Simulation summary

Formula  Space group  Method  Calculated band gap [eV]
InGe$_{6}$Se$_{8}$  R-3, rhombohedral  r2SCAN+rVV10  0.00
Mg$_{3}$In$_{2}$S$_{6}$  R3, rhombohedral  DD-r2SCANH with spin-orbit coupling  3.48